{"compound": "monoclinic potassium rubidium palladium oxide (KRbPdO₂)", "space_group": "C2/m, monoclinic", "method": "r2SCAN+D3(BJ)", "remark": "doubtful: it includes the strain energy of another functional's geometry", "Rb₂PdO₂–K₂PdO₂ mixing energy (Immm endmembers as reference) [meV atom⁻¹]": 6.653}